formula; symmetry; system; theory; remark; result
GaCa(100) surface; Cmcm, no. 63; 3.9 Å film; PBEsol; -; density of states within about 0.2 eV of the Fermi level 0.504 states/eV per atom
Pt3W; I4/mmm, no. 139; -; PBE; -; "density of states within about 0.2 eV of the Fermi level 0.716 states/eV per atom; mean Fermi velocity 4.115 10⁵ m/s"
NbSiAs; -; (100)-cut slab, about 10 Å thick, with Ge for the outermost As; PBE; -; density of states within about 0.2 eV of the Fermi level 0.549 states/eV per atom
FeMo2; -; (001)-cut slab, about 13 Å thick ({110} on the underlying cubic axes), with W for the outermost Mo; PBE; -; "density of states within about 0.2 eV of the Fermi level 0.863 states/eV per atom; spin polarisation near the Fermi level 8.10 %; largest spin moment on one atom 2.205 μB"
body-centered cubic molybdenum(001) surface; -; 9.4 Å film; PBEsol; -; density of states within about 0.2 eV of the Fermi level 0.964 states/eV per atom
Al2Ga(001) surface; I4/mmm, no. 139; 17.6 Å film; PBE; -; density of states within about 0.2 eV of the Fermi level 0.403 states/eV per atom
TiPtSi2; -; (010) film, about 13 Å thick (on the ordered crystal's own axes), with Pd for the outermost Pt; LDA; -; density of states within about 0.2 eV of the Fermi level 0.515 states/eV per atom
CuCoAl2(110) surface; P4/mmm, no. 123; 8.0 Å film; PBEsol; -; density of states within about 0.2 eV of the Fermi level 0.554 states/eV per atom
ordered W0.5Mo0.5(001) surface; Imma, no. 74; 18.0 Å film; PBEsol; -; density of states within about 0.2 eV of the Fermi level 0.642 states/eV per atom
Sn2GePb(11-20) surface; P3m1, no. 156; 9.0 Å film; PBE; doubtful; density of states within about 0.2 eV of the Fermi level 0.313 states/eV per atom
hcp titanium(0001) surface; -; 9.2 Å film; PBEsol; -; density of states within about 0.2 eV of the Fermi level 1.673 states/eV per atom
AgCa(100) surface; Cmcm, no. 63; 8.2 Å film; PBE+D3(BJ); doubtful; density of states within about 0.2 eV of the Fermi level 0.631 states/eV per atom
MoGeSi(100) surface; Cmmm, no. 65; 9.3 Å film; PBE; -; density of states within about 0.2 eV of the Fermi level 0.571 states/eV per atom
MoVN2; P-3m1, no. 164; -; PBEsol; -; "density of states within about 0.2 eV of the Fermi level 0.468 states/eV per atom; mean Fermi velocity 4.999 10⁵ m/s"
HfTaSi; Amm2; (010) surface, 5.3 Å film; PBE; -; density of states within about 0.2 eV of the Fermi level 0.658 states/eV per atom
WTa; -; (010)-cut slab, about 12 Å thick ({110} on the underlying cubic axes), with Nb for the outermost Ta; LDA; -; density of states within about 0.2 eV of the Fermi level 0.798 states/eV per atom
AgRu3(110) surface; P4/mmm, no. 123; 7.6 Å film; PW91; doubtful; density of states within about 0.2 eV of the Fermi level 1.056 states/eV per atom
Ti3CN2(001) surface; I4/mmm, no. 139; 19.1 Å film; PBEsol; -; density of states within about 0.2 eV of the Fermi level 0.345 states/eV per atom
W2Ti(001) surface; Fmmm, no. 69; 13.3 Å film; LDA; -; density of states within about 0.2 eV of the Fermi level 1.018 states/eV per atom
InNi2Sb(100) surface; Pmn21, no. 31; 5.7 Å film; AM05; -; density of states within about 0.2 eV of the Fermi level 0.622 states/eV per atom
WC-type NbN; P-6m2; -; PBEsol; -; density of states within about 0.2 eV of the Fermi level 0.117 states/eV per atom
NbBiCl; P3m1; sheet, 2 layers; rev-vdW-DF2; -; density of states within about 0.2 eV of the Fermi level 0.587 states/eV per atom
AlGaIrRu(110) surface; P4mm, no. 99; 8.5 Å film; MS2; -; density of states within about 0.2 eV of the Fermi level 0.662 states/eV per atom
MoZrN2(11-20) surface; P-6m2, no. 187; 7.4 Å film; LDA; -; density of states within about 0.2 eV of the Fermi level 0.597 states/eV per atom